Relaxed structures from a DFT study of Ca at the coincidence interface of Cu(111) with β-Si3N4(0001)

They can include metastable forms and reference structures, such as a clean host or a free molecule. Learned potentials proposed many of the starting structures, and made any amorphous part.

A periodic cell (CaCu59N32Si24), relaxed in r2SCAN with the first 23 atoms held:
116
Lattice="7.5849 0 0 -3.7924 6.5687 0 0 0 25.8632" pbc="T T T"
N 2.398 0.211 22.353
N 6.218 1.977 22.353
Si 0.215 2.674 22.405
N 0.006 4.386 22.438
N 2.779 4.402 22.353
Si -1.581 5.061 22.405
Si 1.384 5.423 22.405
Si 2.376 1.151 23.797
Si 5.415 1.488 23.797
N 1.024 2.183 23.835
N 3.799 2.197 23.798
Si 3.604 3.951 23.797
N -2.411 4.607 23.835
N 1.406 6.37 23.835
Cu 0.073 2.855 25.473
Cu -1.353 5.094 25.473
Cu 1.299 5.21 25.473
Cu 3.699 0.677 25.832
Cu 5.165 2.87 25.832
Cu 2.532 3.043 25.832
Cu 1.276 0.68 25.851
Cu 6.373 0.77 25.851
Cu 3.747 5.14 25.851
Cu 0.029 4.372 1.655
Cu -1.188 2.202 1.939
Cu 1.294 2.194 1.929
Cu -2.487 4.37 1.927
Cu 2.521 4.398 1.95
Cu -1.244 6.511 1.946
Cu 1.283 6.55 1.921
Cu 3.822 2.182 1.965
Cu -3.766 6.562 1.986
Cu -1.202 3.641 3.928
Cu 1.294 3.637 3.938
Cu 0.05 5.798 3.929
Cu 0.055 1.446 3.979
Cu 2.569 1.434 3.983
Cu 5.115 1.441 3.974
Cu 3.833 3.638 3.983
Cu -2.485 5.814 3.991
Cu 2.568 5.821 3.981
Cu 1.318 0.697 6.035
Cu 3.858 0.693 6.004
Cu 6.402 0.693 6.008
Cu 0.066 2.881 5.991
Cu 2.578 2.896 6.029
Cu 5.124 2.893 6.008
Cu -1.194 5.072 5.98
Cu 1.335 5.079 5.993
Cu 3.849 5.087 6.037
Cu -1.188 2.111 8.039
Cu 0.111 4.316 7.967
Cu -2.45 4.363 8.024
Cu -1.203 6.511 8.03
Cu 1.382 6.547 8.022
Cu 1.326 2.133 8.081
Cu 3.862 2.15 8.057
Cu 2.612 4.357 8.103
Cu -3.7 6.52 8.153
Cu -1.109 3.615 9.914
Cu 0.149 5.723 9.899
Cu 2.599 1.348 10.084
Cu 1.399 3.557 10.114
Cu 3.933 3.637 10.101
Cu 0.025 1.446 10.205
Cu 5.08 1.439 10.16
Cu 2.603 5.794 10.224
Cu -2.364 5.77 10.286
Cu 5.643 3.284 12.046
Cu -0.059 6.51 12.028
Cu 6.122 0.606 12.225
Cu 1.086 0.87 12.219
Cu 3.958 5.149 12.245
Ca 3.184 2.482 12.64
N 6.14 2.043 13.642
Si 0.204 2.588 13.608
N -0.005 4.361 13.561
N 2.407 0.194 13.651
N 2.765 4.476 13.72
Si -1.644 5.036 13.674
Si 1.379 5.466 13.664
N 3.735 2.232 15.002
Si 2.374 1.128 15.128
Si 5.344 1.547 15.09
N 0.98 2.149 15.13
Si 3.562 3.984 15.147
N -2.422 4.615 15.175
N 1.345 6.399 15.151
N 2.388 0.221 16.591
N 6.168 1.99 16.561
Si 0.176 2.672 16.569
N -0.004 4.388 16.553
N 2.767 4.429 16.603
Si -1.583 5.068 16.602
Si 1.362 5.44 16.588
Si 2.394 1.177 18.03
Si 5.361 1.527 18.021
N 0.986 2.179 18.021
N 3.775 2.211 17.999
Si 3.583 3.925 18.038
N -2.419 4.62 18.044
N 1.389 6.377 18.039
N 2.382 0.228 19.473
N 6.197 1.976 19.467
Si 0.193 2.678 19.481
N -0.002 4.392 19.481
N 2.779 4.412 19.481
Si -1.585 5.075 19.491
Si 1.377 5.426 19.489
Si 2.404 1.174 20.92
Si 5.376 1.512 20.919
N 1.006 2.188 20.924
N 3.792 2.2 20.931
Si 3.599 3.915 20.921
N -2.408 4.617 20.933
N 1.402 6.364 20.934

A periodic cell (CaCu59N32Si24), relaxed in r2SCAN with the first 23 atoms held:
116
Lattice="7.5849 0 0 -3.7924 6.5687 0 0 0 25.8632" pbc="T T T"
N 2.398 0.211 22.353
N 6.218 1.977 22.353
Si 0.215 2.674 22.405
N 0.006 4.386 22.438
N 2.779 4.402 22.353
Si -1.581 5.061 22.405
Si 1.384 5.423 22.405
Si 2.376 1.151 23.797
Si 5.415 1.488 23.797
N 1.024 2.183 23.835
N 3.799 2.197 23.798
Si 3.604 3.951 23.797
N -2.411 4.607 23.835
N 1.406 6.37 23.835
Cu 0.073 2.855 25.473
Cu -1.353 5.094 25.473
Cu 1.299 5.21 25.473
Cu 3.699 0.677 25.832
Cu 5.165 2.87 25.832
Cu 2.532 3.043 25.832
Cu 1.276 0.68 25.851
Cu 6.373 0.77 25.851
Cu 3.747 5.14 25.851
Cu -0.017 4.418 1.661
Cu 5.029 0.03 1.941
Cu 1.24 2.242 1.932
Cu -2.528 4.411 1.938
Cu 2.469 4.447 1.949
Cu -0.016 0.035 1.995
Cu -1.236 2.246 1.959
Cu 3.774 2.23 1.97
Cu -1.284 6.563 1.964
Cu -0.036 1.537 4.001
Cu 2.483 1.527 3.994
Cu 5.024 1.53 3.988
Cu -1.284 3.729 3.966
Cu 1.202 3.726 3.959
Cu 3.745 3.723 3.993
Cu -2.566 5.899 4.004
Cu -0.036 5.886 3.969
Cu 2.476 5.908 4
Cu 1.192 0.84 6.033
Cu 3.735 0.822 6.027
Cu 6.261 0.828 6.032
Cu 4.999 3.016 6.034
Cu -1.323 5.202 6.033
Cu 3.717 5.209 6.034
Cu -0.056 3.018 6.062
Cu 2.455 3.019 6.057
Cu 1.201 5.194 6.051
Cu 2.405 0.153 8.041
Cu 4.942 4.52 8.044
Cu 5.002 0.124 8.063
Cu 7.51 0.129 8.076
Cu 3.711 2.307 8.098
Cu 6.242 2.289 8.101
Cu -0.077 4.496 8.102
Cu 1.181 2.333 8.176
Cu 2.436 4.488 8.166
Cu -1.46 3.802 10.003
Cu -0.146 6.08 9.958
Cu 2.49 6.006 10.128
Cu -0.118 1.578 10.196
Cu 2.473 1.627 10.199
Cu 4.96 1.579 10.217
Cu 3.721 3.752 10.184
Cu -2.599 5.993 10.176
Ca 0.959 3.97 11.163
Cu 3.82 0.492 12.197
Cu 6.255 0.587 12.235
Cu 1.244 0.965 12.219
Cu 5.368 3.042 12.182
Cu 4.005 5.134 12.215
Cu 2.934 2.778 12.479
N 0.087 4.326 13.471
Si -1.585 4.956 13.615
N 2.459 0.101 13.655
N 6.266 1.995 13.675
Si 0.313 2.561 13.67
N 2.785 4.418 13.668
Si 1.424 5.492 13.67
N 3.804 2.176 14.968
Si 2.446 1.091 15.081
Si 5.408 1.519 15.088
Si 3.617 3.905 15.092
N -2.364 4.549 15.134
N 1.061 2.126 15.165
N 1.416 6.368 15.158
N 0.04 4.355 16.528
N 2.432 0.19 16.567
N 6.217 1.958 16.565
Si 0.224 2.64 16.58
N 2.823 4.385 16.561
Si -1.546 5.039 16.572
Si 1.417 5.393 16.582
Si 2.429 1.145 18.012
Si 5.396 1.495 18.013
N 1.024 2.155 18.031
N 3.811 2.179 17.988
Si 3.621 3.896 18.015
N -2.383 4.598 18.024
N 1.43 6.342 18.026
N 2.405 0.21 19.468
N 6.219 1.955 19.464
Si 0.216 2.659 19.48
N 0.019 4.373 19.475
N 2.806 4.39 19.461
Si -1.565 5.057 19.481
Si 1.403 5.404 19.481
Si 2.415 1.164 20.913
Si 5.387 1.501 20.913
N 1.016 2.179 20.931
N 3.803 2.191 20.93
Si 3.609 3.907 20.917
N -2.397 4.609 20.928
N 1.416 6.351 20.925

A periodic cell (CaCu59N32Si24), relaxed in r2SCAN with the first 23 atoms held:
116
Lattice="7.5849 0 0 -3.7924 6.5687 0 0 0 25.8632" pbc="T T T"
N 2.398 0.211 22.353
N 6.218 1.977 22.353
Si 0.215 2.674 22.405
N 0.006 4.386 22.438
N 2.779 4.402 22.353
Si -1.581 5.061 22.405
Si 1.384 5.423 22.405
Si 2.376 1.151 23.797
Si 5.415 1.488 23.797
N 1.024 2.183 23.835
N 3.799 2.197 23.798
Si 3.604 3.951 23.797
N -2.411 4.607 23.835
N 1.406 6.37 23.835
Cu 0.073 2.855 25.473
Cu -1.353 5.094 25.473
Cu 1.299 5.21 25.473
Cu 3.699 0.677 25.832
Cu 5.165 2.87 25.832
Cu 2.532 3.043 25.832
Cu 1.276 0.68 25.851
Cu 6.373 0.77 25.851
Cu 3.747 5.14 25.851
Cu 0.059 4.321 1.652
Cu 1.322 2.145 1.938
Cu -1.157 2.159 1.931
Cu -2.462 4.322 1.922
Cu -1.22 6.45 1.923
Cu 1.309 6.491 1.906
Cu 3.85 2.129 1.953
Cu 2.551 4.346 1.965
Cu -3.744 6.52 1.987
Cu 5.17 1.344 3.939
Cu -1.148 3.547 3.927
Cu 0.1 5.688 3.905
Cu 2.621 1.326 3.953
Cu 0.099 1.357 3.993
Cu 1.343 3.537 3.961
Cu 3.887 3.541 3.964
Cu -2.433 5.717 3.977
Cu 2.611 5.727 3.99
Cu 3.948 0.545 5.94
Cu 1.398 0.56 6.004
Cu 6.449 0.564 6.012
Cu 2.661 2.74 5.984
Cu 0.134 2.752 6.037
Cu 5.206 2.757 5.973
Cu -1.116 4.927 5.987
Cu 1.392 4.927 6.022
Cu 3.923 4.938 6.013
Cu 3.989 1.948 7.977
Cu -2.352 4.162 8.022
Cu 1.441 6.325 8.05
Cu -3.652 6.366 8.019
Cu -1.036 6.366 7.966
Cu -1.112 1.963 8.069
Cu 1.453 1.959 8.055
Cu 0.175 4.138 8.101
Cu 2.695 4.122 8.052
Cu -2.277 5.756 9.897
Cu 4.028 3.293 10.029
Cu 5.287 1.068 10.137
Cu 0.201 1.23 10.092
Cu 2.811 1.202 10.061
Cu -1.079 3.352 10.111
Cu 0.225 5.514 10.126
Cu 2.783 5.495 10.088
Cu 1.456 3.329 10.177
Cu -2.465 4.519 11.742
Cu 2.879 3.772 12.091
Cu 3.819 0.268 12.165
Cu 1.726 1.711 12.163
Cu 5.144 2.259 12.187
Ca 7.294 0.066 12.742
N 2.293 0.303 13.639
N 6.273 1.96 13.73
Si 0.218 2.745 13.687
N -0.115 4.425 13.717
Si -1.682 5.134 13.697
N 2.631 4.674 13.761
Si 1.157 5.536 13.778
N 3.75 2.322 14.99
Si 2.39 1.252 15.095
Si 5.338 1.625 15.121
Si 3.493 4.035 15.102
N 1.006 2.276 15.175
N -2.503 4.716 15.162
N 1.249 6.489 15.222
N 2.36 0.3 16.562
N 6.165 2.038 16.593
Si 0.162 2.741 16.603
N -0.054 4.454 16.589
N 2.727 4.481 16.597
Si -1.634 5.151 16.589
Si 1.321 5.491 16.627
Si 2.381 1.222 18.02
Si 5.346 1.571 18.038
N 0.978 2.231 18.041
N 3.763 2.257 18.005
Si 3.557 3.971 18.022
N -2.451 4.68 18.036
N 1.37 6.421 18.074
N 2.373 0.257 19.462
N 6.187 2.008 19.485
Si 0.184 2.708 19.497
N -0.018 4.42 19.497
N 2.764 4.436 19.484
Si -1.601 5.106 19.482
Si 1.363 5.45 19.503
Si 2.4 1.184 20.918
Si 5.367 1.525 20.924
N 1.003 2.199 20.931
N 3.786 2.213 20.939
Si 3.595 3.929 20.912
N -2.415 4.635 20.931
N 1.394 6.379 20.95

A periodic cell (CaCu59N32Si24), relaxed in r2SCAN with the first 23 atoms held:
116
Lattice="7.5849 0 0 -3.7924 6.5687 0 0 0 25.8632" pbc="T T T"
N 2.398 0.211 22.353
N 6.218 1.977 22.353
Si 0.215 2.674 22.405
N 0.006 4.386 22.438
N 2.779 4.402 22.353
Si -1.581 5.061 22.405
Si 1.384 5.423 22.405
Si 2.376 1.151 23.797
Si 5.415 1.488 23.797
N 1.024 2.183 23.835
N 3.799 2.197 23.798
Si 3.604 3.951 23.797
N -2.411 4.607 23.835
N 1.406 6.37 23.835
Cu 0.073 2.855 25.473
Cu -1.353 5.094 25.473
Cu 1.299 5.21 25.473
Cu 3.699 0.677 25.832
Cu 5.165 2.87 25.832
Cu 2.532 3.043 25.832
Cu 1.276 0.68 25.851
Cu 6.373 0.77 25.851
Cu 3.747 5.14 25.851
Cu 0.004 4.373 1.656
Cu -1.217 2.198 1.946
Cu 1.262 2.198 1.932
Cu -2.518 4.372 1.927
Cu -1.266 6.511 1.947
Cu 1.259 6.551 1.934
Cu 3.795 2.182 1.967
Cu 2.492 4.404 1.958
Cu 3.794 6.564 1.997
Cu -1.249 3.649 3.915
Cu 0.005 5.798 3.949
Cu 2.519 1.434 3.981
Cu 5.065 1.44 3.985
Cu -0.003 1.45 4.003
Cu 1.242 3.646 3.955
Cu 3.784 3.645 3.985
Cu -2.533 5.814 3.998
Cu 2.515 5.826 4.019
Cu 1.243 0.699 6.025
Cu 3.794 0.685 6.005
Cu -0.032 2.915 5.998
Cu 2.508 2.907 6.009
Cu 5.071 2.91 5.988
Cu -1.27 5.056 5.991
Cu 6.314 0.701 6.076
Cu 1.255 5.082 6.073
Cu 3.779 5.091 6.07
Cu 1.186 2.184 7.986
Cu 3.825 2.18 7.971
Cu -1.293 6.463 7.991
Cu 6.297 2.151 8.117
Cu -0.028 4.342 8.098
Cu 5.031 4.341 8.091
Cu 1.241 6.546 8.141
Cu 2.523 4.337 8.155
Cu 3.786 6.545 8.169
Cu -1.288 3.626 10.143
Ca 2.502 1.415 10.162
Cu 5.089 1.418 10.218
Cu 3.816 3.65 10.226
Cu 1.183 3.662 10.156
Cu -2.569 5.719 10.227
Cu 0.028 5.725 10.181
Cu -0.109 1.448 10.251
Cu 2.495 5.775 10.27
Cu 5.113 2.946 12.248
Cu 6.238 0.598 12.273
Cu 2.333 3.081 12.304
Cu 3.946 5.107 12.283
Cu 3.848 0.641 12.389
Cu 1.11 0.853 12.354
N 0 4.419 13.536
Si 0.28 2.701 13.649
Si -1.643 5.019 13.632
N 2.418 0.171 13.679
N 6.254 2.053 13.668
N 2.717 4.445 13.713
Si 1.366 5.511 13.668
N 3.8 2.217 15.003
Si 2.42 1.168 15.099
Si 5.403 1.557 15.097
N 1.035 2.203 15.146
Si 3.581 3.935 15.108
N -2.415 4.61 15.146
N 1.398 6.411 15.16
N 0.011 4.405 16.544
N 2.398 0.239 16.567
N 6.21 1.994 16.573
Si 0.208 2.691 16.581
N 2.79 4.413 16.578
Si -1.575 5.087 16.575
Si 1.394 5.435 16.584
Si 2.414 1.179 18.017
Si 5.385 1.526 18.018
N 1.013 2.193 18.03
N 3.8 2.209 18.001
Si 3.603 3.925 18.02
N -2.403 4.63 18.027
N 1.416 6.375 18.035
N 2.394 0.231 19.466
N 6.212 1.976 19.471
Si 0.208 2.681 19.483
N 0.009 4.395 19.481
N 2.794 4.41 19.471
Si -1.575 5.078 19.48
Si 1.392 5.425 19.483
Si 2.411 1.174 20.916
Si 5.382 1.511 20.915
N 1.013 2.189 20.93
N 3.799 2.201 20.935
Si 3.606 3.917 20.915
N -2.401 4.62 20.928
N 1.409 6.362 20.933

A slab (CaCu60N32Si24), relaxed in r2SCAN with the first 23 atoms held:
117
Lattice="7.5849 0 0 -3.7924 6.5687 0 0 0 37.65" pbc="T T F"
N 2.398 0.211 15.464
N 6.218 1.977 15.464
Si 0.215 2.674 15.516
N 0.006 4.386 15.549
N 2.779 4.402 15.464
Si -1.581 5.061 15.516
Si 1.384 5.423 15.516
Si 2.376 1.151 16.909
Si 5.415 1.488 16.909
N 1.024 2.183 16.947
N 3.798 2.197 16.91
Si 3.604 3.951 16.909
N -2.411 4.607 16.947
N 1.406 6.37 16.947
Cu 0.073 2.856 18.585
Cu -1.353 5.094 18.585
Cu 1.298 5.21 18.585
Cu 3.698 0.677 18.944
Cu 5.165 2.87 18.944
Cu 2.532 3.043 18.944
Cu 1.276 0.68 18.962
Cu 6.373 0.77 18.962
Cu 3.747 5.14 18.962
Ca 3.951 2.527 5.731
Si -1.804 5.246 6.449
N -0.053 4.361 6.464
N 2.495 0.328 6.629
N 6.08 1.921 6.707
N 2.724 4.294 6.773
Si -0.12 2.747 6.97
Si 1.345 5.115 7.031
Si 2.37 1.149 8.09
N 3.778 2.23 8.112
N -2.421 4.702 8.148
Si 5.35 1.459 8.188
N 0.935 2.184 8.192
Si 3.611 3.987 8.214
N 1.346 6.308 8.243
N 2.379 0.265 9.618
N -0.022 4.369 9.609
Si -1.607 5.114 9.602
N 6.178 1.92 9.655
Si 0.164 2.647 9.693
N 2.785 4.413 9.689
Si 1.367 5.392 9.73
Si 2.405 1.172 11.092
Si 5.359 1.509 11.128
N 0.995 2.179 11.12
N 3.787 2.207 11.099
Si 3.609 3.923 11.127
N -2.4 4.634 11.091
N 1.378 6.358 11.146
N 2.387 0.229 12.551
N 6.203 1.961 12.566
Si 0.198 2.669 12.588
N 0.002 4.382 12.571
N 2.796 4.41 12.574
Si -1.582 5.076 12.564
Si 1.384 5.411 12.603
Si 2.408 1.166 14.018
Si 5.379 1.51 14.029
N 1.008 2.182 14.03
N 3.796 2.198 14.033
Si 3.607 3.916 14.027
N -2.399 4.62 14.023
N 1.404 6.359 14.039
Cu 0.004 4.388 20.652
Cu -1.216 2.216 20.941
Cu 1.265 2.21 20.925
Cu -2.513 4.383 20.926
Cu 2.493 4.416 20.94
Cu -1.267 6.528 20.941
Cu 1.257 6.568 20.927
Cu 0.003 0.009 20.981
Cu 3.796 2.198 20.958
Cu 0 1.478 23.006
Cu 2.52 1.461 22.987
Cu 5.065 1.472 22.989
Cu -1.253 3.671 22.96
Cu 1.243 3.67 22.956
Cu 3.781 3.67 22.988
Cu -2.529 5.844 23.007
Cu -0.003 5.832 22.96
Cu 2.518 5.851 23.005
Cu 3.789 0.738 25.037
Cu -0.005 2.938 25.05
Cu 2.513 2.932 25.035
Cu 5.051 2.939 25.037
Cu 1.251 5.122 25.049
Cu 1.252 0.743 25.062
Cu 6.316 0.739 25.062
Cu -1.268 5.118 25.051
Cu 3.788 5.127 25.061
Cu 2.516 0.013 27.103
Cu 5.044 0.012 27.11
Cu 7.572 0.015 27.141
Cu -1.275 2.207 27.1
Cu 1.25 2.208 27.111
Cu 3.779 2.204 27.096
Cu -2.538 4.396 27.112
Cu -0.013 4.394 27.124
Cu 2.514 4.396 27.1
Cu 2.494 1.466 29.137
Cu 5.057 1.468 29.137
Cu 3.773 3.686 29.137
Cu -0.019 1.514 29.185
Cu -1.266 3.675 29.186
Cu 1.231 3.678 29.188
Cu -2.515 5.841 29.184
Cu -0.018 5.838 29.186
Cu 2.479 5.836 29.186
Cu 1.244 0.747 31.134
Cu 6.305 0.744 31.135
Cu 3.776 0.788 31.123
Cu 2.55 2.914 31.124
Cu 5.002 2.914 31.123
Cu 3.778 5.128 31.135

A slab (CaCu59N32Si24), relaxed in r2SCAN with the first 23 atoms held:
116
Lattice="7.5849 0 0 -3.7924 6.5687 0 0 0 37.65" pbc="T T F"
N 2.398 0.211 15.464
N 6.218 1.977 15.464
Si 0.215 2.674 15.516
N 0.006 4.386 15.549
N 2.779 4.402 15.464
Si -1.581 5.061 15.516
Si 1.384 5.423 15.516
Si 2.376 1.151 16.909
Si 5.415 1.488 16.909
N 1.024 2.183 16.947
N 3.798 2.197 16.91
Si 3.604 3.951 16.909
N -2.411 4.607 16.947
N 1.406 6.37 16.947
Cu 0.073 2.856 18.585
Cu -1.353 5.094 18.585
Cu 1.298 5.21 18.585
Cu 3.698 0.677 18.944
Cu 5.165 2.87 18.944
Cu 2.532 3.043 18.944
Cu 1.276 0.68 18.962
Cu 6.373 0.77 18.962
Cu 3.747 5.14 18.962
Ca 3.435 2.164 5.731
Si 0.167 2.389 6.449
N 0.058 4.347 6.463
N 6.069 2.003 6.629
N 2.897 4.311 6.707
N 2.519 0.217 6.772
Si 1.489 5.097 6.97
Si -1.295 5.181 7.031
Si 5.42 1.484 8.089
N 0.946 2.126 8.148
N 3.78 2.163 8.111
Si 2.342 1.138 8.213
Si 3.661 3.909 8.187
N -2.328 4.585 8.243
N 1.448 6.292 8.191
N 6.182 1.933 9.617
Si 0.182 2.626 9.602
N 0.036 4.37 9.609
N 2.386 0.211 9.689
N 2.848 4.396 9.655
Si -1.545 5.061 9.73
Si 1.433 5.393 9.692
Si 2.398 1.169 11.127
Si 5.383 1.502 11.092
N 0.995 2.178 11.091
N 3.795 2.182 11.099
Si 3.614 3.892 11.127
N -2.387 4.588 11.146
N 1.423 6.346 11.119
N 2.383 0.221 12.574
N 6.208 1.958 12.551
Si 0.203 2.666 12.564
N 0.012 4.385 12.57
N 2.8 4.397 12.566
Si -1.571 5.067 12.603
Si 1.397 5.411 12.588
Si 2.405 1.171 14.027
Si 5.386 1.508 14.018
N 1.006 2.187 14.023
N 3.799 2.194 14.033
Si 3.603 3.909 14.028
N -2.401 4.61 14.039
N 1.414 6.356 14.03
Cu 0.003 4.388 20.652
Cu 5.05 0 20.928
Cu -1.217 2.216 20.942
Cu 1.264 2.212 20.926
Cu -2.512 4.384 20.927
Cu 2.491 4.416 20.941
Cu -1.268 6.528 20.942
Cu 0.004 0.009 20.981
Cu 3.797 2.198 20.956
Cu 0 1.48 23.007
Cu 2.52 1.463 22.984
Cu 5.065 1.474 22.99
Cu -1.251 3.671 22.961
Cu 1.242 3.672 22.96
Cu 3.781 3.671 22.985
Cu -2.529 5.845 23.01
Cu -0.002 5.833 22.96
Cu 2.518 5.852 23.006
Cu 3.788 0.739 25.035
Cu 2.514 2.933 25.034
Cu 5.052 2.942 25.034
Cu 1.254 0.747 25.06
Cu 6.316 0.742 25.06
Cu -0.005 2.94 25.058
Cu -1.265 5.118 25.052
Cu 1.25 5.123 25.058
Cu 3.787 5.125 25.061
Cu 2.519 0.018 27.102
Cu 5.043 0.02 27.112
Cu 7.573 0.017 27.123
Cu 1.254 2.211 27.115
Cu 3.778 2.208 27.091
Cu 6.305 2.209 27.102
Cu -2.538 4.396 27.112
Cu -0.016 4.397 27.14
Cu 2.515 4.395 27.106
Cu 5.042 1.48 29.137
Cu -0.015 1.516 29.167
Cu 2.499 1.5 29.155
Cu -1.269 3.677 29.197
Cu 1.246 3.672 29.191
Cu 3.75 3.673 29.157
Cu -2.506 5.843 29.157
Cu -0.016 5.843 29.192
Cu 2.485 5.838 29.17
Cu 1.25 0.708 31.091
Cu 3.76 0.81 31.095
Cu 6.296 0.755 31.117
Cu 4.971 2.919 31.096
Cu 3.833 5.158 31.092

A slab (CaCu60N32Si24), relaxed in r2SCAN with the first 23 atoms held:
117
Lattice="7.5849 0 0 -3.7924 6.5687 0 0 0 37.65" pbc="T T F"
N 2.398 0.211 15.464
N 6.218 1.977 15.464
Si 0.215 2.674 15.516
N 0.006 4.386 15.549
N 2.779 4.402 15.464
Si -1.581 5.061 15.516
Si 1.384 5.423 15.516
Si 2.376 1.151 16.909
Si 5.415 1.488 16.909
N 1.024 2.183 16.947
N 3.798 2.197 16.91
Si 3.604 3.951 16.909
N -2.411 4.607 16.947
N 1.406 6.37 16.947
Cu 0.073 2.856 18.585
Cu -1.353 5.094 18.585
Cu 1.298 5.21 18.585
Cu 3.698 0.677 18.944
Cu 5.165 2.87 18.944
Cu 2.532 3.043 18.944
Cu 1.276 0.68 18.962
Cu 6.373 0.77 18.962
Cu 3.747 5.14 18.962
Ca 3.767 6.468 5.663
N -0.042 4.356 6.515
Si -1.746 5.09 6.548
N 2.063 0.234 6.721
N 6.332 1.691 6.723
N 2.789 4.621 6.77
Si -0.067 2.757 7.061
Si 1.3 5.13 7.157
N 3.766 2.204 8.032
Si 2.362 1.16 8.088
Si 5.34 1.488 8.129
Si 3.622 3.938 8.117
N -2.333 4.496 8.181
N 1.044 2.337 8.253
N 1.195 6.359 8.294
N 2.321 0.251 9.613
N 6.203 1.912 9.627
N 2.816 4.446 9.636
Si -1.606 5.091 9.622
Si 0.178 2.671 9.729
N -0.006 4.389 9.657
Si 1.382 5.413 9.754
Si 2.401 1.163 11.086
Si 5.368 1.522 11.108
N 1.004 2.187 11.144
N 3.785 2.203 11.068
Si 3.604 3.924 11.095
N -2.397 4.617 11.104
N 1.395 6.37 11.164
N 2.388 0.227 12.551
N 6.201 1.973 12.562
Si 0.199 2.675 12.6
N 0.005 4.388 12.584
N 2.797 4.406 12.559
Si -1.582 5.073 12.57
Si 1.391 5.414 12.609
Si 2.408 1.165 14.016
Si 5.38 1.513 14.023
N 1.008 2.181 14.036
N 3.795 2.197 14.028
Si 3.604 3.916 14.019
N -2.401 4.62 14.027
N 1.411 6.361 14.043
Cu 0.005 4.387 20.653
Cu -1.214 2.215 20.941
Cu 1.267 2.21 20.926
Cu -2.511 4.383 20.926
Cu 2.495 4.415 20.941
Cu -1.266 6.528 20.94
Cu 1.258 6.567 20.927
Cu 0.005 0.008 20.981
Cu 3.797 2.197 20.958
Cu 0.002 1.477 23.006
Cu 2.523 1.46 22.987
Cu 5.067 1.471 22.989
Cu -1.25 3.67 22.96
Cu 1.245 3.669 22.956
Cu 3.784 3.669 22.988
Cu -2.527 5.843 23.007
Cu -0.001 5.831 22.959
Cu 2.521 5.85 23.005
Cu 3.792 0.736 25.037
Cu -0.002 2.936 25.05
Cu 2.517 2.93 25.035
Cu 5.054 2.937 25.036
Cu 1.254 5.12 25.049
Cu 1.255 0.741 25.062
Cu 6.32 0.737 25.062
Cu -1.265 5.116 25.051
Cu 3.791 5.125 25.061
Cu 2.52 0.011 27.103
Cu 5.048 0.011 27.11
Cu 7.576 0.013 27.141
Cu -1.271 2.205 27.1
Cu 1.254 2.206 27.111
Cu 3.783 2.202 27.096
Cu -2.534 4.394 27.112
Cu -0.009 4.392 27.124
Cu 2.518 4.394 27.1
Cu 2.499 1.464 29.137
Cu 5.061 1.466 29.137
Cu 3.778 3.684 29.137
Cu -0.014 1.512 29.185
Cu -1.262 3.673 29.186
Cu 1.236 3.675 29.188
Cu -2.51 5.838 29.184
Cu -0.014 5.835 29.186
Cu 2.484 5.834 29.187
Cu 1.249 0.744 31.134
Cu 6.31 0.742 31.135
Cu 3.781 0.786 31.123
Cu 2.555 2.912 31.123
Cu 5.006 2.911 31.123
Cu 3.783 5.126 31.135
